Calculated properties

Crystal, Space group, Method, V/N [Å^3/atom]
MgLa2SnO6, "R-3, no. 148", MACE-MPA-0 (machine-learned potential), 13